Computed values

1. orthorhombic O4 Si1 Sr2 (001) surface (Fddd, No. 70), 12.9 Å thick film: DFT-HSE06 calculated band gap 4.95 eV